{"formula": "(100)-oriented molybdenum with 1.3 × 10¹⁴ chlorine atoms/cm² added to its bare surface", "case": "recoil ejection of MoCl from the surface, kick along the outward normal to the group MoCl as a whole with ligands that it shared with its neighbours, which has 9 Mo-Mo and 1 Cl-Mo bonds to the surface and whose Mo lies 2.11 Å below the highest atom, 0.79 nm² cell at 0 K", "xc": "r2SCAN", "average Mo-Mo bond length to the surface before the kick [angstrom]": 2.96, "Cl–Mo bond length to the surface before the recoil [angstrom]": 2.50, "intragroup Mo-Cl bond length before the kick [angstrom]": 2.50, "summed Bader atomic charges of the moiety before the momentum kick [e]": -0.43, "pre-kick Bader charge of the kicked Mo [e]": 0.19, "average Bader charge on the bonded Mo neighbours prior to recoil [e]": 0.02}